Computed values

At the PBE level, a (11-20) surface slab of LaLuO3 (~8 Å thick, indexed on the ordered crystal's axes, outermost La replaced by Sc) shows a mean distance to the nearest neighbour of 2.094 Å, a height between the outermost atoms of 5.816 Å and a distance from a replaced site to the nearest atom of the rest of the film of 1.984 Å. At the PBE level, the (001) surface of CaC2 (Cmcm) (9.5 Å film) shows a mean distance to the nearest neighbour of 1.737 Å, a distance between the film's outermost nuclei of 7.983 Å and a shortest distance between two atoms of 1.305 Å. According to PBE, the (100) face of CuTiGe (Cmcm, #63) (slab thickness = 7.5 Å) has a mean distance to the nearest neighbour of 2.505 Å, a distance between the film's outermost nuclei of 5.996 Å and a shortest distance between two atoms of 2.407 Å. At the PBEsol level, the (001) face of Fe (Fm-3m, #225) (slab thickness = 10.2 Å) shows a mean distance to the nearest neighbour of 2.396 Å, a distance between the film's outermost nuclei of 9.131 Å and a shortest distance between two atoms of 2.350 Å.